Simulation summary

formula; symmetry; case; method; remark; surface energy [J/m2]
Al3 Pt2 Sr2(001) slab; C2/m, No. 12; thickness t = 19.4 Å; HISS; doubtful: it includes the strain energy of another functional's geometry; 1.06
MgCdSSe; Pmn21; (100) surface, 10.4 Å film; HSE06; -; 0.39
O4 V1 Zn2(100) slab; C2/m, No. 12; thickness t = 10.2 Å; PBEsol; -; 0.54
Cl6 In2 Zr1(001) slab; C2/m, No. 12; thickness t = 17.2 Å; r2SCAN; doubtful: it includes the strain energy of another functional's geometry; 0.04
La1 Ni1 P2 V1(100) slab; I-4m2, No. 119; thickness t = 7.6 Å; PBEsol; -; 1.47
Rh2 Ti2 Y1(100) slab; I4/mmm, No. 139; thickness t = 6.3 Å; r2SCAN+SOC; doubtful: it includes the strain energy of another functional's geometry; 1.78
Al1 Co1 Cu1 Ni1(110) slab; F-43m, No. 216; thickness t = 4.0 Å; MACE-MPA-0 (machine-learned potential); -; 1.80
Rb2NbO3F; I4mm; (100) surface, 6.0 Å film; r2SCAN+D3(BJ); -; 0.89